Computed values

formula	space group	functional	remark	result
NaLi2BiCl6	R3	DFT-r2SCAN	-	frequency of the lowest Γ-point optical mode (negative values denote imaginary frequencies) 76.75 cm^-1
Nb3CuAu2Zn6	Cmmm	PBEsol+DMFT	-	largest long-lived d-shell local moment in the paramagnetic state 0.148 μ_B; largest unscreened (instantaneous) d-shell local moment 1.762 μ_B; quasiparticle mass enhancement 1.099
Cu6MgAl	P-6m2	DFT-r2SCAN	doubtful	D(E) averaged from about 0.2 eV below to about 0.2 eV above EF 0.316 states/eV per atom
Ta7Ir	Pm-3	PET-MAD-S 1.6 (machine-learned potential)	-	frequency of the lowest Γ-point optical mode (negative values denote imaginary frequencies) 88.80 cm^-1